[r2SCAN] Mg₂GaSbO₆ (space group R3, No. 146): K0 = 170 GPa
[r2SCAN] Na₄Au₃Al (space group R3m, No. 160): K0 = 46 GPa
[r2SCAN] TiCoGa (space group P6̄2m, No. 189): K0 = 156 GPa
[PBEsol] W₂B (ditungsten boride) (space group I4/m, No. 87): K0 = 349 GPa
[r2SCAN+rVV10] La₂SiP (space group Cmcm, No. 63): K0 = 73 GPa
[r2SCAN+rVV10] NdBrF₂ (space group R3̄m, No. 166): K0 = 45 GPa
[r2SCAN] Y₄Ir₃Ge (space group Pmm2, No. 25): K0 = 105 GPa
[r2SCAN+rVV10] In2AlAs3 (space group I-4m2): K0 = 66 GPa
[r2SCAN] ScTiNi₂Sn₂ (space group R3m, No. 160): K0 = 118 GPa
[r2SCAN] Sr₂RhO₄ (distrontium rhodate) (space group I4₁/acd, No. 142): K0 = 131 GPa
[r2SCAN] half-Heusler LiMgSb (space group F4̄3m, No. 216): K0 = 40 GPa
[r2SCAN] DyOF (dysprosium oxyfluoride) (space group R3̄m, No. 166): K0 = 154 GPa
[r2SCAN+rVV10] In₃Se (space group R3̄m, No. 166): K0 = 42 GPa
[r2SCAN] Y₅SbTe₄ (space group I4/mmm, No. 139): K0 = 61 GPa
[r2SCAN] Pr₂ZnSb₄ (space group P4̄m2, No. 115): K0 = 62 GPa
[r2SCAN+D4] TiS₃ (titanium trisulfide) (space group P2₁/m, No. 11): K0 = 41 GPa
[r2SCAN+rVV10] ordered GeTe₀.₂₅S₀.₇₅ (space group P1̄, No. 2): K0 = 27 GPa
[r2SCAN] ZrFe₃Ge₂ (space group P2₁/m, No. 11): K0 = 133 GPa
[r2SCAN+U] ZnV₁₃O₁₈ (space group P1, No. 1): K0 = 138 GPa
[r2SCAN] Mg₄In₃ (space group Immm, No. 71): K0 = 46 GPa
[PBEsol] SrY₂O₂ (space group I4/mmm, No. 139): K0 = 40 GPa
[r2SCAN] GdNiAl2 (space group Cmcm): K0 = 92 GPa
[r2SCAN] BaMg3GeN4 (space group Cm): K0 = 113 GPa
[r2SCAN+U] 4H-Ba₀.₅Sr₀.₅MnO₃: K0 = 137 GPa